Computed values

| crystal | symmetry | method | result |
|---|---|---|---|
| NbRhPt4 | C2/m | r2SCAN | average partial charge on niobium by Bader partitioning 1.69 e; average partial charge on rhodium by Bader partitioning 0.02 e; average partial charge on platinum by Bader partitioning -0.43 e |
| Sr(H2S)(SH)2 | Pmc21 | r²SCAN+rVV10 | average partial charge on strontium by Bader partitioning 1.57 e; average partial charge on hydrogen by Bader partitioning 0.04 e; average partial charge on sulfur by Bader partitioning -0.57 e |
| La4Ga2P | C2/m | r2SCAN | average partial charge on lanthanum by Bader partitioning 1.22 e; average partial charge on gallium by Bader partitioning -1.50 e; average partial charge on phosphorus by Bader partitioning -1.87 e |
| copper(II) triflate | P-1 | r²SCAN+rVV10 | average partial charge on copper by Bader partitioning 1.38 e; average partial charge on carbon by Bader partitioning 1.91 e; average partial charge on sulfur by Bader partitioning 3.44 e; average partial charge on oxygen by Bader partitioning -1.35 e; average partial charge on fluorine by Bader partitioning -0.66 e |
| TlAg2CeBr6 | R3 | r²SCAN+U | average partial charge on thallium by Bader partitioning 0.72 e; average partial charge on silver by Bader partitioning 0.54 e; average partial charge on cerium by Bader partitioning 2.00 e; average partial charge on bromine by Bader partitioning -0.63 e |
| CaPdGa4 | Cmcm | r2SCAN | average partial charge on calcium by Bader partitioning 1.36 e; average partial charge on palladium by Bader partitioning -1.06 e; average partial charge on gallium by Bader partitioning -0.07 e |
| C14H10O8 | C2/c | r²SCAN+rVV10 | average partial charge on carbon by Bader partitioning 0.47 e; average partial charge on hydrogen by Bader partitioning 0.30 e; average partial charge on oxygen by Bader partitioning -1.19 e |
| TaMo2B2 | P4/mbm | r2SCAN | average partial charge on tantalum by Bader partitioning 0.98 e; average partial charge on molybdenum by Bader partitioning 0.51 e; average partial charge on boron by Bader partitioning -1.00 e |
| Na2CeCl6 | R-3 | r²SCAN+rVV10 | average partial charge on sodium by Bader partitioning 0.88 e; average partial charge on cerium by Bader partitioning 2.21 e; average partial charge on chlorine by Bader partitioning -0.66 e |
| indium beta-alumina (InAl11O17) | - | r2SCAN | average partial charge on indium by Bader partitioning 0.86 e; average partial charge on aluminum by Bader partitioning 2.58 e; average partial charge on oxygen by Bader partitioning -1.72 e |
| Ni3PdGa3Al | R3 | r2SCAN | average partial charge on nickel by Bader partitioning -0.63 e; average partial charge on palladium by Bader partitioning -0.94 e; average partial charge on gallium by Bader partitioning 0.34 e; average partial charge on aluminum by Bader partitioning 1.80 e |
| Ca3Co2Ge4 | C2/m | r2SCAN | average partial charge on calcium by Bader partitioning 1.36 e; average partial charge on cobalt by Bader partitioning -0.33 e; average partial charge on germanium by Bader partitioning -0.86 e |
| Hf3Zr3CrBi2 | P-62m | r2SCAN | average partial charge on hafnium by Bader partitioning 0.70 e; average partial charge on zirconium by Bader partitioning 1.03 e; average partial charge on chromium by Bader partitioning -1.80 e; average partial charge on bismuth by Bader partitioning -1.70 e |
| Sc4Ag2In5 | P2/m | r2SCAN | average partial charge on scandium by Bader partitioning 1.44 e; average partial charge on silver by Bader partitioning -1.06 e; average partial charge on indium by Bader partitioning -0.73 e |
| PrCr2B6 | Immm | r2SCAN | average partial charge on praseodymium by Bader partitioning 1.54 e; average partial charge on chromium by Bader partitioning 0.97 e; average partial charge on boron by Bader partitioning -0.58 e |
| Sc3NbSn2C2 | P3m1 | r2SCAN | average partial charge on scandium by Bader partitioning 1.61 e; average partial charge on niobium by Bader partitioning 1.32 e; average partial charge on tin by Bader partitioning -0.94 e; average partial charge on carbon by Bader partitioning -2.14 e |
| Au2InGaSe4 | I-4 | r²SCAN+rVV10 | average partial charge on gold by Bader partitioning 0.04 e; average partial charge on indium by Bader partitioning 1.12 e; average partial charge on gallium by Bader partitioning 1.05 e; average partial charge on selenium by Bader partitioning -0.56 e |
| CuSe2Br | P2_1/c | r²SCAN+rVV10 | average partial charge on copper by Bader partitioning 0.51 e; average partial charge on selenium by Bader partitioning 0.01 e; average partial charge on bromine by Bader partitioning -0.54 e |
| NiPtAl2 | P4/mmm | r2SCAN | average partial charge on nickel by Bader partitioning -1.10 e; average partial charge on platinum by Bader partitioning -2.90 e; average partial charge on aluminum by Bader partitioning 2.00 e |
| Rh2CdIn | Fm-3m | r2SCAN | average partial charge on rhodium by Bader partitioning -0.54 e; average partial charge on cadmium by Bader partitioning 0.40 e; average partial charge on indium by Bader partitioning 0.68 e |
| K2SeF6 | P-3m1 | r2SCAN | average partial charge on potassium by Bader partitioning 0.91 e; average partial charge on selenium by Bader partitioning 2.31 e; average partial charge on fluorine by Bader partitioning -0.69 e |
| Nb2FeAl3 | P6_3/mmc | r2SCAN | average partial charge on niobium by Bader partitioning 0.50 e; average partial charge on iron by Bader partitioning -2.36 e; average partial charge on aluminum by Bader partitioning 0.45 e |
| C15H16INO | P-1 | r²SCAN+rVV10 | average partial charge on carbon by Bader partitioning 0.13 e; average partial charge on hydrogen by Bader partitioning 0.08 e; average partial charge on oxygen by Bader partitioning -1.16 e; average partial charge on nitrogen by Bader partitioning -1.32 e; average partial charge on iodine by Bader partitioning -0.72 e |
| Ni4Pt2Ge | P1 | r2SCAN | average partial charge on nickel by Bader partitioning 0.16 e; average partial charge on platinum by Bader partitioning -0.51 e; average partial charge on germanium by Bader partitioning 0.37 e |